DFT results

Formula & Case & Theory & new Si-H bond length in the product [Å] \\
\hline
H-terminated Si(100)-(2×1) (one H per dimer atom) & etch step (*Si)2(*SiH)SiH + H(g) → (*Si)(*SiH)SiH2 + *Si• (H• breaking the Si-Si back bond; biaxially strained by -2%), 1.14 nm² supercell & r2SCAN+rVV10 & 1.50 \\